Compound, Symmetry, Functional, Absolute deviation of the functional's formation energy E_f from the RPA value [eV/atom]
CaGeTe2, R-3m, derived from our DFT code (r²SCAN) and from the RPA on formation and cohesion (on r²SCAN's orbitals), 0.057
SrPdSb, P-6m2, derived from ABINIT (r²SCAN) and from the RPA on formation and cohesion (on r²SCAN's orbitals), 0.055
Ti6O2N, P-31m, derived from our DFT code (r²SCAN) and from the RPA on formation and cohesion (on r²SCAN's orbitals), 0.097
La3RuIn, P63/mmc, derived from our DFT code (r²SCAN) and from the RPA on formation and cohesion (on r²SCAN's orbitals), 0.212
TiNb2C3, C2/m, derived from our DFT code (r²SCAN) and from the RPA on formation and cohesion (on r²SCAN's orbitals), 0.00
Zr3Co2Zn, P4/mmm, derived from VASP (r²SCAN) and from the RPA on formation and cohesion (on r²SCAN's orbitals), 0.092
La3PSe2, Immm, derived from VASP (r²SCAN) and from the RPA on formation and cohesion (on r²SCAN's orbitals), 0.153
Sc2ZnS, Cmcm, derived from ABINIT (r²SCAN) and from the RPA on formation and cohesion (on r²SCAN's orbitals), 0.068
Ir2Pb3, R-3c, derived from our DFT code (r²SCAN) and from the RPA on formation and cohesion (on r²SCAN's orbitals), 0.05
TaNbC2, R-3m, derived from VASP (r²SCAN) and from the RPA on formation and cohesion (on r²SCAN's orbitals), 0.047
RbNi2In9, P6/mmm, derived from VASP (r²SCAN) and from the RPA on formation and cohesion (on r²SCAN's orbitals), 0.038
YRu2B2, Fddd, derived from VASP (r²SCAN) and from the RPA on formation and cohesion (on r²SCAN's orbitals), 0.09